{"formula": "monoclinic hafnia", "case": "Br dopant on an O site, 3-fold Hf-coordinated O site, mean distance 2.08 Å, total magnetic moment 0 μB for q = +5 and 1 μB for q = +4", "xc": "r²SCAN", "remark": "it has rearranged away from the named sites; one charge is never the lowest (negative U); an unsure charge correction; one charge would lose its carrier to a band; the host also self-traps holes; from an extrapolated curve; such barriers missed their lab check, and real ones can be far lower", "non-radiative hole-capture barrier by Marcus theory, starting from charge state +4 [eV]": 0.79}
{"formula": "wurtzite GaN", "sg": "P63mc", "case": "Cr on Ga's site, net spin 3 μB at charge 0 and 4 μB at charge -1", "xc": "HISS", "remark": "such values missed their lab check", "vertical PL energy, conduction band electron captured by the defect at q = 0 [eV]": 0.11, "vertical excitation energy from the defect level to the CBM, initial charge state -1 [eV]": 1.74, "vertical PL energy, valence band hole captured by the defect at q = -1 [eV]": 2.32, "Franck-Condon photoionization energy for hole release from charge 0 [eV]": 3.95}
{"formula": "Ga dangling bond (backed by three N) with added OH near the interface of Al2O3 on Al0.25Ga0.75N(0001)", "case": "0.8 Å inside Al0.25Ga0.75N from interface 1, Al2O3/Al0.25Ga0.75N on the (0001) Ga face", "xc": "HSE06", "remark": "one site in one model; the passivant also bonds to other atoms", "M_tot (spin) for charge state 0 [μB]": 0.00}
{"formula": "zinc blende Al0.75Sc0.25N with O on 12.5% of the anion sites and compensating vacancies on 4.17% of the cation sites", "case": "stress-free, one quasi-random Al34Sc12N42O6 cell", "xc": "r2SCAN+rVV10", "volume per cation [Å3]": 22.57}
{"formula": "F⁻ formation from gaseous NbFCl by electron-induced ion-pair dissociation, leaving NbCl⁺", "xc": "ωB97M-V//ωB97X-D3(BJ)", "remark": "not checked against measurements", "thermodynamic energy threshold E_thr at 0 K [eV]": 10.27}
{"formula": "amorphous SiO2 on rutile SnO2(101)", "case": "O atom (bonded to 1 Si at 1.69 Å and 2 Sn at 2.05 to 2.08 Å; 0.7 Å into the rutile SnO2 from the interface) in a stack", "xc": "PBEsol ΔSCF on HSE06 geometries", "remark": "atoms' shifts narrowly missed their lab check; one small model of the interface", "core-level O 1s binding-energy shift (relative to the mean line inside the rutile SnO2) [eV]": 0.99, "initial-state part of the O 1s shift (relative to the mean line inside the rutile SnO2) [eV]": 0.41, "final-state (screening) part of the O 1s shift (relative to the mean line inside the rutile SnO2) [eV]": 0.58}
{"formula": "H–P bond cleavage in PH* to form H* and P* on Ni-terminated δ-Ni2Si(100) (axis convention b < a < c)", "xc": "r2SCAN+rVV10//rev-vdW-DF2", "remark": "the same calculation in rev-vdW-DF2 missed its lab check", "activation energy from the adsorbed reactant [eV]": 0.09}
{"formula": "reaction SiH3SiH2* → SiH3* + SiH2* on Mo/Si-terminated tetragonal MoSi2(110)", "xc": "harmonic transition-state theory on RPBE//rev-vdW-DF2", "300 °C reverse rate constant per site at unit coverages, log10(k/s⁻¹)": 8.2}